Computed values

At the transition-state theory on r2SCAN+rVV10 level, the reaction O-[C4H12NSi]* + HfCp(OMe)3 → O-Hf(C5H5)(OMe)2* + [C4H12NSi]OMe (HfCp(OMe)3 = (cyclopentadienyl)trimethoxohafnium) at a full inhibitor layer of bis(dimethylamino)dimethylsilane (bound by SiMe2(NMe2)2 + H* → SiC4H12N* + C2H7N; 1.7 per nm²) on amorphous HfO2 surface bearing 6.7 OH groups per nm² (1.19 nm² periodic slab, gas held at 10 Pa) (remark: not checked against measurements; a higher saddle may lie on the way; no saddle was found; one patch of a glass that a learned potential made; the products lie above the transition state; with estimated vibrations) shows a log10(r_net / s⁻¹) per site at 150 °C, competing reactions neglected of -6.0, a log10(r_net / s⁻¹) per site at 250 °C, competing reactions neglected of -6.0 and a log10(r_net / s⁻¹) per site at 350 °C, competing reactions neglected of -6.0.
At the transition-state theory on rev-vdW-DF2//r2SCAN+rVV10 level, the reaction C4H7O* + H2 → butanal + H* at a full inhibitor layer of butanal (bound by butanal → C4H7O* + ½ H2; 5.6 per nm²) on bare TiN(100) (1.78 nm² cell, gas at 10 Pa) (remark: r2SCAN+rVV10 missed its lab check on layers' densities and losses; the loss may only thin the layer) shows a log10(r_net / s⁻¹) per site at 150 °C, competing reactions neglected of -9.9, a log10(r_net / s⁻¹) per site at 250 °C, competing reactions neglected of -6.3, a log10(r_net / s⁻¹) per site at 350 °C, competing reactions neglected of -4.1 and a log10(r_net / s⁻¹) per site at 450 °C, competing reactions neglected of -2.8.
According to transition-state theory on optB88-vdW//r2SCAN+rVV10, the reaction HfCl4 → HfCl4* (between the inhibitors) at a full inhibitor layer of pivalic acid (bound by tBuCOOH → C5H9O2* + ½ H2; 3.8 per nm²), less one molecule per cell, on bare Ru(0001) surface (1.57 nm² periodic slab, gas held at 10 Pa) (remark: not checked against measurements; from a constrained structure, not a true saddle; other bonds change too; the inhibitors move aside, over an unknown barrier; the top may be a constrained point on the way into the layer; with estimated vibrations) has a log10(r_net / s⁻¹) per site at 350 °C, competing reactions neglected of -1.3.
At the transition-state theory on r2SCAN+rVV10 level, the reaction [C4H9S]* + Ta(NtBu)(NMe2)3 → NMe2* + [C4H9S]Ta(NtBu)(NMe2)2 (Ta(NtBu)(NMe2)3 = (tert-butylimido)tris(dimethylamido)tantalum) at a full inhibitor layer of butanethiol (bound by BuSH → C4H9S* + ½ H2; 5.9 per nm²) on bare Mo(110) surface (1.54 nm² periodic slab, gas held at 10 Pa) (remark: not checked against measurements; a surface atom is drawn up, over an unknown barrier; an inhibitor lifts off the surface, over an unknown barrier; from a constrained structure, not a true saddle; the final products' energy is unknown; with estimated vibrations) shows a log10(r_net / s⁻¹) per site at 150 °C, competing reactions neglected of -101.9, a log10(r_net / s⁻¹) per site at 250 °C, competing reactions neglected of -83.6 and a log10(r_net / s⁻¹) per site at 350 °C, competing reactions neglected of -71.2.
At the transition-state theory on rev-vdW-DF2//r2SCAN+rVV10 level, the reaction Hf(NMe2)4 → C8H23HfN4* + H* (by C-H scission; Hf(NMe2)4 = tetrakis(dimethylamido)hafnium) at a full inhibitor layer of butanethiol (bound by BuSH → C4H9S* + ½ H2; 6.1 per nm²), less one molecule per cell, on bare W(110) surface (1.48 nm² periodic slab, gas held at 10 Pa) (remark: not checked against measurements; a higher saddle may lie on the way; a product has no bond to the surface, and might desorb; an unconfirmed saddle; the reference layer relaxed to a lower form; with estimated vibrations) shows a log10(r_net / s⁻¹) per site at 150 °C, competing reactions neglected of -35.4, a log10(r_net / s⁻¹) per site at 250 °C, competing reactions neglected of -30.0 and a log10(r_net / s⁻¹) per site at 350 °C, competing reactions neglected of -26.2.
According to transition-state theory on rev-vdW-DF2//r2SCAN+rVV10, the reaction O-[C5H13O2Si]* + MoO2Cl2 → O-MoOCl2(O[C5H13O2Si])* at a full inhibitor layer of trimethoxy(propyl)silane (bound by Si(nPr)(OMe)3 + H* → SiC5H13O2* + CH4O; 2.0 per nm²), less one molecule per cell, on amorphous WO3 with 4.1 OH per nm² (a model of tungsten's native oxide) (1.46 nm² cell, gas at 10 Pa) (remark: not checked against measurements; from a constrained structure, not a true saddle; one patch of a glass that a learned potential made; the product can fall back, so it assumes a further step that takes 1 s; with estimated vibrations) has a log10(r_net / s⁻¹) per site at 250 °C, competing reactions neglected of -13.7, a log10(r_net / s⁻¹) per site at 400 °C, competing reactions neglected of -13.8 and a log10(r_net / s⁻¹) per site at 550 °C, competing reactions neglected of -13.8.
According to transition-state theory on r2SCAN+rVV10, the reaction C2H5S* → C2H5* + S* at a full inhibitor layer of diethyl disulfide (bound by Et2S2 → 2 C2H5S*; 2.7 per nm²) on bare Cu(111) surface (1.48 nm² supercell) (remark: this method missed its lab check on layers' densities and losses; the product can fall back, so it assumes a further step that takes 1 s; the products may lie far above their lowest places; with estimated vibrations) has a log10(r_net / s⁻¹) per site at 150 °C, competing reactions neglected of -2.6, a log10(r_net / s⁻¹) per site at 250 °C, competing reactions neglected of -2.2, a log10(r_net / s⁻¹) per site at 350 °C, competing reactions neglected of -1.9 and a log10(r_net / s⁻¹) per site at 450 °C, competing reactions neglected of -1.7.
At the transition-state theory on HSE06-D3(BJ)//r2SCAN+rVV10 level, the reaction Ge-H* + Si2H6 → Ge-SiH2(SiH3)* + H2 on Ge(100)-(2×1):H with one H per dimer atom (1.28 nm² periodic slab, gas held at 10 Pa) (remark: r2SCAN+rVV10 missed its lab check on sticking probabilities; other bonds change too) shows a log10(r_net / s⁻¹) per site at 150 °C, competing reactions neglected of -14.7, a log10(r_net / s⁻¹) per site at 250 °C, competing reactions neglected of -11.5, a log10(r_net / s⁻¹) per site at 350 °C, competing reactions neglected of -9.4 and a log10(r_net / s⁻¹) per site at 450 °C, competing reactions neglected of -7.8.
At the transition-state theory on HSE06-D3(BJ)//r2SCAN+rVV10 level, the reaction O-[C4H12NSi]* + MoO2Cl2 → O-MoO2Cl* + [C4H12NSi]Cl at a full inhibitor layer of bis(dimethylamino)dimethylsilane (bound by SiMe2(NMe2)2 + H* → SiC4H12N* + C2H7N; 2.0 per nm²), less one molecule per cell, on amorphous MoO3 with 4.1 OH per nm² (a model of molybdenum's native oxide) (1.46 nm² cell, gas at 10 Pa) (remark: not checked against measurements; one patch of a glass that a learned potential made; with estimated vibrations) shows a log10(r_net / s⁻¹) per site at 250 °C, competing reactions neglected of -8.4, a log10(r_net / s⁻¹) per site at 400 °C, competing reactions neglected of -6.6 and a log10(r_net / s⁻¹) per site at 550 °C, competing reactions neglected of -5.5.
At the transition-state theory on optB88-vdW//r2SCAN+rVV10 level, the reaction C5H7O2* + H2O → Hacac + OH* at a full inhibitor layer of acetylacetone (enol) (bound by Hacac → C5H7O2* + ½ H2; 2.7 per nm²) on bare Co(0001) (1.47 nm² cell, gas at 10 Pa) (remark: r2SCAN+rVV10 missed its lab check on layers' densities and losses; a higher saddle may lie on the way; the loss may only thin the layer) shows a log10(r_net / s⁻¹) per site at 150 °C, competing reactions neglected of -4.0, a log10(r_net / s⁻¹) per site at 250 °C, competing reactions neglected of -3.0, a log10(r_net / s⁻¹) per site at 350 °C, competing reactions neglected of -2.4 and a log10(r_net / s⁻¹) per site at 450 °C, competing reactions neglected of -1.9.
According to transition-state theory on optB88-vdW//r2SCAN+rVV10, the reaction MoOCl3* + H2 → MoHCl3(OH)* on disordered RuO2 layer on Ru(0001), with 3.8 OH per nm² (a model of ruthenium's native oxide), carrying the product of O-H* + MoOCl4 → O-MoOCl3* + HCl (1.57 nm² periodic slab, gas held at 10 Pa) (remark: not checked against measurements; its electronic state is in doubt; one patch of a glass that a learned potential made; the product can fall back, so it assumes a further step that takes 1 s; with estimated vibrations) has a log10(r_net / s⁻¹) per site at 150 °C, competing reactions neglected of -17.2, a log10(r_net / s⁻¹) per site at 250 °C, competing reactions neglected of -16.2, a log10(r_net / s⁻¹) per site at 350 °C, competing reactions neglected of -15.5 and a log10(r_net / s⁻¹) per site at 450 °C, competing reactions neglected of -15.0.
According to transition-state theory on optB88-vdW//r2SCAN+rVV10, the reaction MoCl5 → MoCl4* + Cl* at a full inhibitor layer of benzoic acid (bound by PhCOOH + OH* → C7H5O2* + H2O; 4.5 per nm²), less one molecule per cell, on amorphous Al2O3 surface bearing 7.2 OH groups per nm² (1.11 nm² periodic slab, gas held at 10 Pa) (remark: not checked against measurements; a product has no bond to the surface, and might desorb; a surface atom is drawn up, over an unknown barrier; from a constrained structure, not a true saddle; one patch of a glass that a learned potential made; the product can fall back, so it assumes a further step that takes 1 s; the slab has a lower form; with estimated vibrations) has a log10(r_net / s⁻¹) per site at 250 °C, competing reactions neglected of -5.8, a log10(r_net / s⁻¹) per site at 400 °C, competing reactions neglected of -6.0 and a log10(r_net / s⁻¹) per site at 550 °C, competing reactions neglected of -7.3.
At the transition-state theory on ωB97M-V//r2SCAN+rVV10 level, the reaction O-[C3H9Si]* + Hf(NMe2)4 → O-Hf(NMe2)3* + [C3H9Si]NMe2 (Hf(NMe2)4 = tetrakis(dimethylamido)hafnium) at a full inhibitor layer of (dimethylamino)trimethylsilane (bound by SiMe3(NMe2) + H* → SiC3H9* + C2H7N; 2.5 per nm²), less one molecule per cell, on amorphous Si2N2O with 1.7 NH2, 3.4 OH and 3.4 NH per nm² (1.18 nm² cell, gas at 10 Pa) (remark: not checked against measurements; from a constrained structure, not a true saddle; its edge-sharing tetrahedra may be unusually reactive; one patch of a glass that a learned potential made; the slab has a lower form; with estimated vibrations) shows a log10(r_net / s⁻¹) per site at 150 °C, competing reactions neglected of -24.9, a log10(r_net / s⁻¹) per site at 250 °C, competing reactions neglected of -21.4 and a log10(r_net / s⁻¹) per site at 350 °C, competing reactions neglected of -19.1.
At the transition-state theory on rev-vdW-DF2//r2SCAN+rVV10 level, the reaction N-H* + SiCl4 → N-SiCl3* + HCl on amorphous Si3N4 with 4.3 NH2 and 4.3 NH per nm² (1.16 nm² cell, gas at 10 Pa) (remark: this method missed its lab check on sticking probabilities; a lower path may exist; an adduct forms first, over the path's highest saddle; includes a surface proton's move; its edge-sharing tetrahedra may be unusually reactive; one patch of a glass that a learned potential made; the adsorbed by-product has given its proton to another atom; the slab has a lower form) shows a log10(r_net / s⁻¹) per site at 150 °C, competing reactions neglected of 1.3, a log10(r_net / s⁻¹) per site at 250 °C, competing reactions neglected of 1.0, a log10(r_net / s⁻¹) per site at 350 °C, competing reactions neglected of 0.9 and a log10(r_net / s⁻¹) per site at 450 °C, competing reactions neglected of 0.8.
According to transition-state theory on r2SCAN+rVV10, the reaction Ru(PhEt)(Et-chd) → RuC16H22(H)* (in which its Ru-C bond parts, with what it took from the surface in brackets; Ru(PhEt)(Et-chd) = (1-ethyl-1,4-cyclohexadiene)(ethylbenzene)ruthenium) on α-cristobalite SiO2(101) with 4.9 Si-H per nm² (1.63 nm² cell, gas at 10 Pa) (remark: this method missed its lab check on sticking probabilities; a lower path may exist; the product can fall back, so it assumes a further step that takes 1 s; with estimated vibrations) has a log10(r_net / s⁻¹) per site at 150 °C, competing reactions neglected of -12.7, a log10(r_net / s⁻¹) per site at 250 °C, competing reactions neglected of -10.4, a log10(r_net / s⁻¹) per site at 350 °C, competing reactions neglected of -9.6 and a log10(r_net / s⁻¹) per site at 450 °C, competing reactions neglected of -10.0.
According to transition-state theory on rev-vdW-DF2//r2SCAN+rVV10, the reaction Ge-H* + RuO4 → Ge-(RuO4·H)* on H/Si0.5Ge0.5(100)-(2×1) (two H per dimer, one on each atom) (1.22 nm² periodic slab, gas held at 10 Pa) (remark: this method missed its lab check on sticking probabilities; a lower, reacted state exists; one random arrangement of the alloy; with estimated vibrations) has a log10(r_net / s⁻¹) per site at 150 °C, competing reactions neglected of 4.2, a log10(r_net / s⁻¹) per site at 250 °C, competing reactions neglected of 3.8, a log10(r_net / s⁻¹) per site at 350 °C, competing reactions neglected of 3.4 and a log10(r_net / s⁻¹) per site at 450 °C, competing reactions neglected of 2.0.